RaSeS₂ (space group P-42₁m) / r2SCAN+rVV10 / hole effective mass mh* in the (001) plane: 1.6 m0 / hole effective mass along c: 1.4 m0
C4H14GaN (space group Pnma) / r2SCAN+rVV10 / hole effective mass along the b axis: 8.1 m0 / hole effective mass along c: 12 m0 / hole eff. mass (a direction): 32 m0
Sr₄Pd₄O₁₁ (space group Pm) / r2SCAN meta-GGA / hole effective mass along the b axis: 2.3 m0 / hole effective mass along a direction 4° from [10−1]: 2.8 m0 / hole effective mass along a direction 5° from [101]: 5.1 m0
(NH4)2C2O4·H2O (space group P21212) / r2SCAN+rVV10 / hole eff. mass (a direction): 4.2 m0 / hole effective mass along the b axis: 9.2 m0 / hole effective mass along c: 13 m0
K₃Np₂PuSe₆ (space group C2/m) / r2SCAN+rVV10 / hole eff. mass (a direction): 0.77 m0 / hole effective mass along the b axis: 2.9 m0 / effective mass of holes along c*: 35 m0
LiGaP₂Se₆ (space group P-31c) / r2SCAN+rVV10 / hole effective mass mh* in the (001) plane: 0.67 m0
Na₂IrAgH₆ (space group P-3m1) / r2SCAN meta-GGA / hole effective mass mh* in the (001) plane: 2.2 m0 / hole effective mass along c: 0.88 m0
PuSnBr5 (space group P21/m) / r2SCAN+rVV10 / hole eff. mass (a direction): 10 m0 / hole effective mass along the b axis: 31 m0